Relaxed structures from a DFT study of these cases:
- an N vacancy with added H near the interface of Al2O3 on Al0.25Ga0.75N(0001)
- an N vacancy near the interface of Al2O3 on Al0.25Ga0.75N(0001)

They can include metastable forms and reference structures, such as a clean host or a free molecule. Learned potentials proposed many of the starting structures, and made any amorphous part.

A periodic cell (Al71Ga56H5N74O79, charge +2), relaxed in r2SCAN:
285
Lattice="11.4785 0 0 -0.4415 11.47 0 -0.3357 -0.4538 23.5157" pbc="T T T"
N 3.472 0.886 0.02
N 5.558 3.174 0.031
N 2.51 3.997 0.098
N 7.824 5.492 0.07
N 0.783 10.087 0.072
N 0.341 1.679 0.207
N 8.707 2.401 0.164
N 10.935 4.785 0.155
N 4.693 6.29 0.222
N 6.903 8.595 0.193
N 6.521 0.164 0.323
N 1.721 7.078 0.288
N 10.024 7.842 0.337
N 3.932 9.329 0.264
N 9.099 10.927 0.332
Al 5.16 1.454 0.732
Ga 2.165 2.181 0.728
Ga 7.331 3.718 0.701
Ga 10.461 2.992 0.776
Ga 4.301 4.458 0.767
Ga 1.217 5.251 0.819
Ga 9.551 6 0.829
Ga 6.525 6.766 0.792
Ga 2.55 10.621 0.773
Ga 10.941 11.336 0.817
Al 8.268 0.719 0.892
Al 3.471 7.575 0.863
Ga 0.34 8.347 0.863
Ga 8.651 9.097 0.908
Al 5.651 9.837 0.871
N 5.167 1.388 2.676
N 2.15 2.165 2.704
N 10.511 2.961 2.721
N 7.393 3.721 2.693
N 4.31 4.483 2.726
N 6.521 6.793 2.744
N 3.395 7.556 2.747
N 2.549 10.664 2.733
N 8.238 0.679 2.767
N 1.24 5.298 2.767
N 9.608 6.008 2.775
N 0.391 8.3 2.801
N 8.722 9.088 2.823
N 5.657 9.888 2.757
N 10.946 11.365 2.758
Al 6.503 0.179 3.343
Al 3.442 0.927 3.339
Ga 5.635 3.189 3.321
Ga 2.548 3.97 3.348
Ga 0.364 1.69 3.357
Ga 8.73 2.469 3.362
Ga 10.949 4.74 3.384
Ga 7.829 5.496 3.365
Ga 4.751 6.276 3.353
Al 1.681 7.039 3.381
Ga 10.066 7.803 3.386
Ga 6.952 8.574 3.411
Ga 3.869 9.36 3.357
Ga 0.806 10.108 3.402
Ga 9.161 10.887 3.398
N 6.538 0.173 5.245
N 3.417 0.887 5.267
N 0.325 1.712 5.319
N 8.796 2.467 5.321
N 5.659 3.206 5.281
N 2.557 3.97 5.305
N 10.942 4.696 5.347
N 7.826 5.534 5.318
N 4.811 6.302 5.314
N 1.678 7.027 5.281
N 10.05 7.829 5.339
N 3.856 9.378 5.315
N 7.007 8.553 5.364
N 0.84 10.117 5.354
N 9.186 10.831 5.352
Ga 8.303 0.672 5.929
Ga 5.199 1.423 5.889
Ga 2.106 2.188 5.93
Al 10.517 2.949 5.946
Ga 7.431 3.724 5.917
Ga 4.338 4.496 5.889
Ga 1.235 5.248 5.947
Ga 9.622 6.017 5.918
Al 6.548 6.795 5.906
Ga 3.446 7.565 5.909
Ga 0.361 8.315 5.935
Al 8.755 9.077 5.931
Ga 5.659 9.863 5.911
Al 2.566 10.618 5.922
Ga -0.077 -0.092 5.957
N 4.301 4.478 7.836
N 6.567 6.792 7.798
N 8.796 9.088 7.832
N 2.599 10.595 7.849
N -0.028 -0.063 7.924
N 8.321 0.695 7.894
N 5.193 1.435 7.85
N 2.083 2.22 7.932
N 10.529 2.892 7.863
N 7.469 3.686 7.874
N 1.279 5.217 7.932
N 9.651 6.002 7.865
N 3.466 7.604 7.87
N 0.38 8.303 7.893
N 5.634 9.872 7.865
Ga 3.434 0.932 8.409
Ga 5.663 3.216 8.448
Ga 4.796 6.278 8.403
Ga 7.008 8.601 8.423
Al 3.915 9.354 8.43
Ga 6.538 0.198 8.513
Al 0.352 1.674 8.538
Al 8.779 2.439 8.461
Al 2.602 3.967 8.462
Ga 10.936 4.706 8.495
Ga 7.877 5.508 8.457
Ga 1.711 7.041 8.5
Ga 10.091 7.778 8.507
Ga 0.819 10.079 8.524
Ga 9.228 10.872 8.505
N 4.815 6.258 10.333
N 3.941 9.399 10.334
O 3.3 0.855 10.407
N 8.812 2.459 10.352
N 5.653 3.262 10.37
N 2.688 3.966 10.383
N 7.875 5.529 10.415
N 7.007 8.666 10.363
N 6.52 0.209 10.465
N 0.337 1.663 10.501
N 10.917 4.675 10.474
N 1.743 7.017 10.492
N 10.119 7.744 10.466
N 0.905 10.03 10.521
N 9.286 10.863 10.468
Ga 7.447 3.722 10.906
Ga 1.263 5.193 10.885
Ga 6.56 6.843 10.934
Ga 3.55 7.579 10.941
Al 5.695 9.899 10.934
Al 2.636 10.577 10.912
Al 10.483 2.918 11.043
Al 4.425 4.534 10.957
Ga 8.804 9.087 11.003
Ga 8.349 0.666 11.06
Ga 2.08 2.27 11.053
Ga 0.002 -0.196 11.225
Ga 9.597 5.991 11.167
Ga 0.386 8.231 11.166
Ga 5.412 1.595 11.412
H 8.406 0.701 12.596
O 4.696 4.684 12.748
O 1.099 4.977 12.723
O 6.668 7.242 12.726
O 5.543 9.837 12.689
O 2.944 10.932 12.711
H 3.151 0.398 12.831
O 7.316 3.372 12.754
O 3.941 7.489 12.753
O 9.111 8.939 12.838
O 1.893 2.361 12.927
O 10.389 2.971 12.89
O 9.117 6.078 13.038
O 0.251 7.838 13.081
O -0.125 10.71 13.059
Al 5.618 3.306 13.603
Al 8.211 7.606 13.555
Al 8.732 2.864 13.738
Al 0.441 3.595 13.68
Al 4.018 6.028 13.75
Al 5.413 8.23 13.658
Al 4.458 10.712 13.746
Al 0.835 6.342 13.819
Al 10.571 9.143 14.002
Al 2.678 2.367 14.529
Al 0.901 11.143 14.51
O 8.569 1.312 14.634
O 2.443 6.132 14.601
O -0.274 5.194 14.734
O 6.984 8.532 14.727
O 5.428 0.54 14.772
O 4.092 3.419 14.825
Al 9.355 5.677 14.826
O 4.371 9.341 14.813
O 5.105 6.743 14.914
O 2.864 0.645 15.035
O 9.633 7.589 15.008
O 6.598 2.967 15.098
O 8.966 3.959 15.055
O 9.406 10.225 15.133
O 0.231 0.794 15.222
O 1.234 3.1 15.237
O 0.647 9.54 15.206
Al 9.972 0.487 15.389
Al 6.95 1.171 15.451
O 7.547 5.894 15.555
Al 7.929 9.578 15.827
Al 6.497 7.246 16.019
Al 7.434 4.19 16.162
Al 2.468 6.458 16.34
Al 4.413 0.771 16.355
O 7.187 11.056 16.386
Al 4.094 9.1 16.51
Al 0.472 2.008 16.625
Al 4.309 3.873 16.581
Al -0.118 5.122 16.554
O 0.748 6.648 16.66
O 2.64 8.166 16.657
O 10.152 1.534 16.789
Al 0.924 8.824 16.813
O 9.745 5.791 16.861
Al 9.557 7.567 16.941
O 6.062 1.368 17.042
O 7.916 8.226 16.98
O 3.706 2.283 17.114
O 5.871 4.456 17.223
O 3.158 5.116 17.23
O 5.313 7.976 17.213
O 3.941 10.691 17.276
O 0.091 3.627 17.424
O 10.695 8.84 17.359
O 8.427 3.823 17.664
Al 7.047 0.281 17.935
O 1.402 1.333 18.021
Al 9.334 2.412 18.029
O 1.506 9.725 18.349
Al 9.01 5.335 18.62
O 8.355 1.101 18.696
Al 3.268 2.247 18.862
O 9.632 7.157 18.921
Al 5.037 7.599 18.938
Al 10.225 9.25 19.04
Al 1.493 -0.118 19.071
Al 5.842 4.565 19.071
O 5.837 10.687 19.091
O 8.626 10.072 19.209
Al 4.03 10.555 19.235
O -0.677 10.964 19.209
Al 0.261 3.412 19.282
O 2.109 3.6 19.252
Al 2.877 5.247 19.264
O 4.59 5.929 19.251
O 1.607 6.563 19.299
O 3.704 8.726 19.271
O 3.35 0.508 19.418
O 10.459 2.166 19.38
O 10.641 4.902 19.367
O 4.782 3.176 19.511
Al 9.8 0.428 19.566
O 7.473 5.147 19.6
Al 1.909 8.363 19.556
Al -0.253 6.604 19.744
Al 7.067 9.614 19.738
O 6.466 8.016 19.804
O 0.075 8.429 19.99
O 1.564 -0.371 21.011
O 6.699 2.007 21.215
O 0.491 3.543 21.182
O 2.998 5.073 21.174
O 3.936 10.529 21.188
O 9.287 0.558 21.293
O 3.37 2.196 21.391
Al 5.206 2.845 21.445
O 5.741 4.681 21.412
O 2.019 8.557 21.365
O 8.913 3.778 21.466
Al 7.548 5.052 21.544
O 10.747 6.251 21.467
O 7.197 9.692 21.503
Al 3.138 0.368 21.575
O 7.976 6.847 21.615
O 4.793 7.554 21.596
O 9.973 9.198 21.613
Al 2.197 3.561 21.723
Al 0.448 9.512 21.653
Al 8.307 2.05 21.795
Al 10.561 4.442 21.794
Al 6.591 7.999 21.768
Al 4.428 5.817 21.883
Al 3.641 8.917 21.918
Al 9.582 7.459 22.033
Al 8.715 10.413 22.031
H -0.007 1.201 22.701
H 6.219 -0.313 22.813
H 1.364 6.648 22.783

A periodic cell (Al71Ga56H5N74O79, charge +2), relaxed in r2SCAN:
285
Lattice="11.4785 0 0 -0.4415 11.47 0 -0.3357 -0.4538 23.5157" pbc="T T T"
N 3.482 0.891 0.022
N 5.569 3.178 0.032
N 2.515 3.999 0.096
N 7.839 5.492 0.07
N 0.795 10.09 0.073
N 0.35 1.681 0.21
N 8.72 2.403 0.163
N 10.95 4.783 0.17
N 4.704 6.291 0.223
N 6.915 8.596 0.191
N 6.53 0.166 0.323
N 1.73 7.077 0.287
N 10.038 7.84 0.323
N 3.942 9.331 0.263
N 9.112 10.931 0.322
Al 5.168 1.456 0.734
Ga 2.174 2.183 0.73
Ga 7.341 3.719 0.703
Ga 10.47 2.989 0.787
Ga 4.308 4.46 0.768
Ga 1.232 5.252 0.83
Ga 9.561 6.004 0.833
Ga 6.536 6.767 0.792
Ga 2.56 10.624 0.773
Ga 10.951 11.337 0.819
Al 8.277 0.718 0.889
Al 3.48 7.577 0.862
Ga 0.35 8.349 0.861
Ga 8.664 9.098 0.899
Al 5.66 9.838 0.871
N 5.168 1.389 2.678
N 2.15 2.165 2.708
N 10.513 2.96 2.729
N 7.394 3.721 2.695
N 4.309 4.482 2.729
N 6.521 6.792 2.745
N 3.395 7.555 2.746
N 2.55 10.663 2.733
N 8.238 0.678 2.766
N 1.242 5.296 2.776
N 9.608 6.008 2.778
N 0.392 8.297 2.801
N 8.724 9.086 2.817
N 5.658 9.887 2.756
N 10.947 11.365 2.761
Al 6.502 0.177 3.344
Al 3.441 0.927 3.341
Ga 5.635 3.188 3.325
Ga 0.366 1.688 3.366
Ga 8.729 2.467 3.366
Ga 2.548 3.967 3.358
Ga 10.949 4.74 3.39
Ga 7.828 5.496 3.369
Ga 4.75 6.276 3.357
Al 1.682 7.04 3.387
Ga 10.067 7.803 3.39
Ga 6.951 8.575 3.41
Ga 3.87 9.358 3.356
Ga 0.806 10.106 3.401
Ga 9.161 10.885 3.398
N 6.527 0.168 5.246
N 3.408 0.885 5.269
N 0.32 1.709 5.331
N 8.787 2.466 5.324
N 5.65 3.205 5.285
N 2.548 3.963 5.317
N 7.816 5.533 5.323
N 4.799 6.302 5.319
N 1.671 7.024 5.288
N 10.04 7.827 5.342
N 3.847 9.373 5.311
N 10.933 4.694 5.352
N 6.994 8.552 5.364
N 0.829 10.111 5.352
N 9.176 10.828 5.353
Ga 8.291 0.669 5.929
Ga 5.189 1.42 5.893
Ga 2.102 2.179 5.945
Ga 7.421 3.723 5.923
Ga 4.33 4.495 5.896
Ga 9.611 6.015 5.922
Al 6.535 6.796 5.912
Ga 3.436 7.567 5.922
Ga 0.351 8.312 5.942
Al 8.74 9.073 5.932
Ga 5.641 9.86 5.921
Al 2.556 10.611 5.918
Ga -0.086 -0.099 5.961
Al 10.508 2.947 5.95
Ga 1.226 5.245 5.954
N 4.284 4.479 7.844
N 6.545 6.794 7.804
N 8.766 9.08 7.832
N 2.577 10.584 7.832
N -0.045 -0.073 7.928
N 8.3 0.695 7.892
N 5.175 1.43 7.853
N 10.513 2.889 7.868
N 7.451 3.685 7.88
N 1.262 5.209 7.941
N 9.633 5.996 7.87
N 3.444 7.607 7.886
N 0.362 8.296 7.9
N 5.599 9.87 7.876
N 2.075 2.204 7.969
Ga 3.431 0.89 8.423
Ga 4.774 6.282 8.414
Ga 6.976 8.605 8.435
Ga 6.518 0.193 8.52
Al 0.325 1.663 8.534
Al 8.761 2.436 8.464
Ga 5.642 3.211 8.452
Al 2.588 3.967 8.466
Ga 10.917 4.704 8.506
Ga 7.855 5.511 8.462
Ga 1.692 7.033 8.515
Ga 10.068 7.777 8.507
Al 3.876 9.362 8.47
Ga 0.817 10.072 8.536
Ga 9.201 10.865 8.492
N 4.781 6.262 10.344
O 3.311 0.796 10.431
N 8.799 2.458 10.355
N 5.626 3.257 10.372
N 2.668 3.956 10.404
N 7.842 5.537 10.421
N 6.955 8.679 10.375
N 3.873 9.419 10.375
N 9.237 10.857 10.445
N 6.491 0.213 10.469
N 0.316 1.652 10.516
N 10.891 4.674 10.492
N 1.713 6.996 10.51
N 10.08 7.743 10.462
N 0.876 10.017 10.513
Ga 2.111 2.206 10.907
Ga 7.425 3.721 10.891
Ga 1.233 5.176 10.917
Ga 6.523 6.853 10.945
Al 4.413 4.537 10.967
Ga 3.518 7.591 10.962
Ga 8.759 9.086 10.997
Al 5.631 9.915 10.962
Ga 8.315 0.664 11.057
Al 10.464 2.919 11.056
Al 2.564 10.556 11.136
Ga 9.561 5.999 11.176
Ga 0.351 8.227 11.151
Ga -0.493 11.226 11.184
Ga 5.377 1.581 11.425
H 8.384 0.696 12.592
O 7.301 3.39 12.734
O 6.619 7.277 12.73
O 5.411 9.892 12.707
O 4.678 4.682 12.759
O 1.057 4.96 12.772
O 3.908 7.489 12.772
O 9.077 8.944 12.828
O 2.002 2.108 12.852
O 10.361 2.987 12.916
O 2.623 10.761 12.935
H 1.181 1.603 13.002
O -0.207 10.69 13.003
O 9.086 6.091 13.053
O 0.224 7.842 13.059
Al 8.171 7.625 13.545
Al 5.619 3.288 13.592
Al 5.363 8.29 13.677
Al 8.662 2.866 13.771
Al 0.192 3.818 13.84
Al 4.026 6.038 13.766
Al 0.864 6.401 13.823
Al 4.24 10.74 13.761
Al 10.556 9.167 13.983
Al 1.152 11.018 14.272
Al 2.724 2.333 14.547
O 8.616 1.288 14.621
O 2.44 6.147 14.622
O 5.433 0.53 14.747
O 6.97 8.544 14.726
O 4.11 3.415 14.829
O -0.289 5.296 14.794
Al 9.312 5.731 14.86
O 5.094 6.756 14.933
O 4.342 9.357 14.852
O 9.01 3.982 15.048
O 9.608 7.613 15.014
O 0.401 0.732 15.053
O 6.669 2.947 15.054
O 1.228 3.093 15.104
O 0.687 9.515 15.143
O 9.423 10.225 15.115
Al 10.119 0.478 15.238
O 2.946 0.673 15.151
Al 6.969 1.109 15.415
O 7.527 5.885 15.562
Al 7.939 9.588 15.809
Al 6.491 7.261 16.02
Al 7.446 4.173 16.168
Al 4.439 0.785 16.355
Al 2.469 6.479 16.366
O 7.146 11.025 16.363
Al 0.568 1.949 16.542
Al 4.105 9.118 16.545
Al 4.322 3.89 16.59
Al -0.137 5.163 16.645
O 10.274 1.502 16.666
O 0.755 6.657 16.722
O 2.643 8.184 16.682
Al 0.939 8.883 16.79
O 9.713 5.821 16.858
O 6.094 1.387 17.014
Al 9.557 7.603 16.957
O 7.915 8.245 16.979
O 3.743 2.312 17.141
O 5.896 4.438 17.225
O 3.179 5.134 17.235
O 5.32 7.979 17.229
O 0.151 3.594 17.347
O 10.709 8.875 17.346
O 3.981 10.711 17.312
O 8.482 3.796 17.637
Al 7.065 0.286 17.907
Al 9.43 2.38 17.909
O 1.441 1.321 17.986
O 1.524 9.746 18.345
O 8.431 1.084 18.59
Al 9.03 5.327 18.602
Al 3.313 2.259 18.878
O 9.653 7.175 18.914
Al 5.055 7.606 18.95
Al 10.254 9.266 19.039
Al 1.519 -0.105 19.064
Al 5.869 4.564 19.074
O 5.875 10.724 19.11
Al 0.299 3.41 19.232
O 2.138 3.605 19.243
O 10.719 4.931 19.24
O 8.656 10.076 19.225
Al 4.066 10.577 19.245
O -0.65 10.978 19.21
O 10.499 2.169 19.314
Al 2.902 5.256 19.27
O 4.619 5.929 19.254
O 1.647 6.577 19.313
O 3.729 8.745 19.28
O 3.371 0.523 19.439
Al 9.824 0.441 19.545
O 4.815 3.18 19.53
Al 1.933 8.38 19.547
O 7.505 5.138 19.587
Al -0.221 6.614 19.72
Al 7.091 9.628 19.739
O 6.486 8.03 19.808
O 0.099 8.435 19.981
O 1.581 -0.361 21.014
O 6.723 2.02 21.215
O 0.5 3.556 21.156
O 3.02 5.072 21.176
O 3.961 10.54 21.199
O 9.305 0.574 21.272
O 3.384 2.207 21.395
O 5.768 4.692 21.413
O 10.744 6.226 21.429
O 2.036 8.57 21.362
Al 5.226 2.853 21.451
O 8.945 3.783 21.458
Al 7.572 5.055 21.544
O 7.218 9.699 21.506
Al 3.154 0.377 21.572
O 7.99 6.848 21.61
O 4.808 7.559 21.595
O 9.997 9.199 21.611
Al 2.206 3.566 21.719
Al 0.468 9.521 21.652
Al 8.329 2.058 21.794
Al 10.586 4.434 21.821
Al 6.608 8.007 21.766
Al 4.448 5.822 21.884
Al 3.658 8.924 21.916
Al 9.601 7.455 22.015
Al 8.74 10.422 22.017
H 0.001 1.203 22.704
H 6.225 -0.312 22.813
H 1.375 6.644 22.781

A periodic cell (Al71Ga56H5N74O79, charge +2), relaxed in r2SCAN:
285
Lattice="11.4785 0 0 -0.4415 11.47 0 -0.3357 -0.4538 23.5157" pbc="T T T"
N 3.489 0.893 0.023
N 5.575 3.183 0.036
N 2.523 4.004 0.115
N 7.843 5.498 0.069
N 0.799 10.095 0.071
N 0.355 1.686 0.205
N 8.723 2.406 0.155
N 10.952 4.793 0.151
N 4.709 6.296 0.212
N 6.919 8.601 0.191
N 6.535 0.169 0.323
N 1.735 7.083 0.287
N 10.043 7.845 0.325
N 3.946 9.335 0.264
N 9.116 10.931 0.326
Al 5.174 1.462 0.729
Ga 2.179 2.185 0.727
Ga 7.347 3.723 0.692
Ga 10.474 3 0.768
Ga 4.317 4.467 0.766
Ga 1.228 5.258 0.822
Ga 9.567 6.007 0.822
Ga 6.539 6.769 0.782
Ga 2.564 10.629 0.767
Ga 10.955 11.342 0.811
Al 8.283 0.724 0.882
Al 3.486 7.58 0.855
Ga 0.355 8.355 0.855
Ga 8.669 9.1 0.896
Al 5.665 9.842 0.867
N 5.173 1.395 2.677
N 2.155 2.17 2.706
N 10.518 2.967 2.718
N 7.4 3.725 2.692
N 4.316 4.488 2.729
N 6.527 6.796 2.74
N 3.401 7.561 2.747
N 2.555 10.668 2.735
N 8.244 0.684 2.763
N 1.245 5.302 2.772
N 9.614 6.013 2.773
N 0.397 8.305 2.8
N 8.73 9.091 2.817
N 5.663 9.892 2.759
N 10.951 11.371 2.757
Al 6.508 0.187 3.336
Al 3.446 0.934 3.335
Ga 5.642 3.194 3.319
Ga 2.553 3.973 3.348
Ga 4.758 6.279 3.348
Ga 0.369 1.696 3.356
Ga 8.737 2.474 3.356
Ga 10.953 4.744 3.382
Ga 7.835 5.499 3.359
Al 1.685 7.044 3.378
Ga 10.073 7.806 3.381
Ga 6.96 8.575 3.399
Ga 3.874 9.364 3.351
Ga 0.809 10.113 3.396
Ga 9.166 10.891 3.391
N 6.534 0.182 5.242
N 3.413 0.895 5.263
N 0.324 1.717 5.323
N 8.795 2.472 5.319
N 5.656 3.209 5.284
N 2.554 3.97 5.309
N 10.938 4.699 5.348
N 7.823 5.537 5.318
N 4.808 6.303 5.315
N 1.674 7.03 5.283
N 10.049 7.832 5.338
N 3.854 9.383 5.326
N 7.006 8.553 5.358
N 0.834 10.122 5.353
N 9.181 10.834 5.351
Ga 8.3 0.68 5.922
Ga 5.188 1.428 5.892
Ga 2.104 2.188 5.939
Al 10.514 2.952 5.948
Ga 7.427 3.727 5.917
Ga 4.333 4.495 5.892
Ga 1.231 5.246 5.946
Ga 9.618 6.019 5.916
Al 6.544 6.796 5.904
Ga 3.442 7.56 5.896
Ga 0.356 8.321 5.933
Al 8.752 9.079 5.925
Ga 5.669 9.87 5.885
Al 2.555 10.633 5.908
Ga -0.083 -0.086 5.956
N 4.287 4.48 7.842
N 6.551 6.794 7.8
N 8.779 9.085 7.829
N 2.59 10.602 7.842
N -0.043 -0.058 7.927
N 8.304 0.701 7.887
N 5.169 1.435 7.858
N 2.077 2.212 7.949
N 10.519 2.893 7.867
N 7.456 3.687 7.875
N 1.27 5.215 7.935
N 9.639 6.004 7.866
N 3.457 7.612 7.873
N 0.371 8.31 7.896
N 5.641 9.882 7.857
Al 3.929 9.372 8.301
Ga 4.783 6.276 8.406
Ga 6.998 8.597 8.422
Ga 6.524 0.213 8.509
Ga 3.42 0.924 8.457
Al 8.768 2.441 8.463
Ga 5.65 3.217 8.455
Al 2.59 3.961 8.478
Ga 10.92 4.707 8.5
Ga 7.863 5.509 8.46
Ga 1.692 7.036 8.494
Ga 10.079 7.78 8.508
Ga 0.805 10.091 8.528
Ga 9.205 10.873 8.492
Al 0.341 1.678 8.55
H 2.808 9.188 9.943
N 4.795 6.242 10.339
N 8.79 2.448 10.355
N 5.635 3.248 10.374
N 2.666 3.962 10.398
N 7.846 5.531 10.416
N 6.934 8.675 10.365
N 3.73 9.385 10.364
N 9.228 10.858 10.444
N 6.459 0.199 10.455
O 3.278 0.859 10.488
N 0.32 1.663 10.512
N 10.889 4.675 10.478
N 1.708 7.02 10.488
N 10.084 7.747 10.463
N 0.882 10.036 10.519
Ga 7.427 3.717 10.913
Ga 1.232 5.188 10.893
Al 4.411 4.511 10.974
Ga 6.533 6.836 10.955
Ga 3.506 7.451 11.034
Ga 8.761 9.086 11.007
Al 5.664 9.922 10.959
Ga 8.302 0.662 11.056
Ga 2.055 2.277 11.119
Al 10.461 2.915 11.056
Ga -0.069 -0.198 11.2
Ga 9.568 5.992 11.177
Ga 0.344 8.237 11.184
Al 2.486 10.698 11.222
Ga 5.363 1.59 11.448
H 8.313 0.643 12.591
O 4.706 4.681 12.75
O 1.109 5.004 12.726
O 6.615 7.289 12.727
O 5.301 9.84 12.659
O 7.324 3.374 12.754
O 3.883 7.429 12.809
O 9.071 8.928 12.829
O 10.384 2.973 12.889
O 1.859 2.434 12.977
O 9.063 6.076 13.027
O -0.228 10.689 12.986
O 2.596 10.83 12.971
O 0.239 7.84 13.081
Al 5.637 3.312 13.622
Al 8.172 7.607 13.564
Al 0.451 3.602 13.689
Al 5.34 8.244 13.699
Al 8.73 2.852 13.752
Al 3.998 5.969 13.824
Al 0.827 6.347 13.843
Al 4.213 10.723 13.788
Al 10.568 9.171 13.982
Al 1.101 11.153 14.24
O 8.616 1.28 14.611
Al 2.701 2.409 14.565
O 5.439 0.498 14.749
O -0.306 5.175 14.693
O 2.414 6.128 14.66
O 6.962 8.541 14.732
O 4.109 3.505 14.841
Al 9.335 5.674 14.817
O 5.102 6.737 14.931
O 4.311 9.323 14.852
O 0.345 0.798 15.04
O 9.648 7.574 14.991
O 2.933 0.735 15.141
O 6.632 2.934 15.089
O 8.989 3.939 15.066
O 0.705 9.635 15.137
O 9.426 10.194 15.113
Al 10.087 0.452 15.263
O 1.252 3.16 15.293
Al 6.97 1.106 15.422
O 7.533 5.867 15.515
Al 7.946 9.566 15.831
Al 6.506 7.233 16.023
Al 7.464 4.159 16.176
Al 4.431 0.784 16.351
Al 2.395 6.427 16.413
O 7.18 11.024 16.376
Al -0.175 4.966 16.512
Al 4.06 9.076 16.55
Al 0.536 1.906 16.564
Al 4.351 3.906 16.607
O 2.554 8.164 16.693
O 10.258 1.345 16.755
O 9.717 5.753 16.83
O 0.724 6.397 16.786
Al 0.971 9.088 16.791
Al 9.624 7.541 16.922
O 6.087 1.356 17.018
O 7.96 8.192 16.961
O 3.765 2.321 17.132
O 5.922 4.463 17.24
O 5.311 7.963 17.218
O 3.228 5.146 17.277
O 10.766 8.844 17.321
O 3.943 10.691 17.289
O -0.09 3.466 17.414
O 8.475 3.761 17.658
Al 7.095 0.301 17.92
Al 9.512 2.395 17.932
O 1.463 1.321 17.997
O 1.55 9.805 18.37
O 8.433 1.116 18.627
Al 9.044 5.298 18.588
Al 3.286 2.264 18.848
O 9.691 7.155 18.873
Al 5.058 7.603 18.948
Al 10.255 9.242 19.009
Al 1.508 -0.078 19.108
Al 5.877 4.572 19.085
O 5.87 10.72 19.092
O 2.103 3.611 19.208
O 8.653 10.056 19.196
Al 4.059 10.582 19.225
O -0.652 10.955 19.211
Al 0.275 3.389 19.287
O 10.684 4.891 19.343
Al 2.91 5.247 19.261
O 4.63 5.937 19.294
O 1.665 6.578 19.33
O 3.728 8.744 19.259
O 10.514 2.122 19.398
Al 9.817 0.422 19.547
O 3.382 0.542 19.456
O 4.79 3.2 19.526
Al 1.934 8.38 19.539
O 7.516 5.145 19.59
Al -0.202 6.598 19.698
Al 7.087 9.631 19.732
O 6.489 8.031 19.804
O 0.105 8.437 19.963
O 1.577 -0.34 21.026
O 6.714 2.018 21.215
O 0.517 3.544 21.188
O 3.023 5.059 21.175
O 3.964 10.54 21.192
O 9.291 0.553 21.278
O 3.388 2.216 21.414
Al 5.22 2.859 21.438
O 5.777 4.691 21.412
O 10.773 6.254 21.436
O 2.038 8.585 21.356
O 8.941 3.782 21.465
Al 7.581 5.058 21.533
O 7.221 9.697 21.501
Al 3.168 0.385 21.564
O 8.001 6.854 21.61
O 4.811 7.568 21.597
O 10.004 9.201 21.612
Al 0.466 9.526 21.642
Al 2.215 3.567 21.745
Al 8.328 2.053 21.777
Al 10.588 4.451 21.785
Al 6.613 8.007 21.759
Al 4.453 5.824 21.863
Al 3.66 8.931 21.914
Al 9.613 7.46 22.014
Al 8.74 10.414 22.021
H 0.011 1.207 22.699
H 6.23 -0.308 22.813
H 1.375 6.649 22.781
